DFT results

rVV10 gives tetradymite Bi2Te2S a theoretical E_gap (HOMO-LUMO) of 0.170 eV. DFT (r2SCAN) gives the (10-10) surface of FeCo4Pt (P6/mmm) (13.8 Å film) an average DOS within approximately ±0.2 eV of the Fermi level of 0.712 states/eV per atom, a spin polarisation of the electronic states near the Fermi level of -67.47 % and a highest spin magnetic moment among all atomic sites of 3.098 μ_B.